At the r²SCAN+U level, V3InO8 [P1] shows a G of 45 GPa and an elastic modulus of 123 GPa.